Within DFT-r2SCAN, the (100) surface of CaIn2Ga2 in I4/mmm (6.8 Å film) is found to have a work function φ of 4.20 eV. A (11-20) slab of rhombohedral ordered Ba0.5Sr0.5Se0.5Te0.5 in R3m (4.6 Å thin film) was studied in DFT-r2SCAN, where its average nearest-neighbor distance equals 3.034 Å, its film thickness measured between the outermost atomic centers equals 2.746 Å and its minimum nearest-neighbour distance equals 2.935 Å. Nb2Co2GaAs in I-42d was studied in MACE-MPA-0 (machine-learned potential), where its bulk modulus B equals 174 GPa. Within DFT-r2SCAN, a neutral strontium-on-indium antisite defect (Sr_In) in tetragonal SrInBi2 intermetallic in P4/mmm (32-atom supercell) is found to have an avg. 1NN radial relaxation around the defect (+ outward, − inward) of 0.040 Å and a maximum atomic displacement in the host lattice of 0.181 Å.